Simulation summary

r2SCAN predicts that triclinic Ga2BaGeTe5 [P-1] has a mean atomic volume of 34.6 A^3/atom.
r2SCAN gives trigonal LaSr [P-3] a mean atomic volume of 47.2 A^3/atom.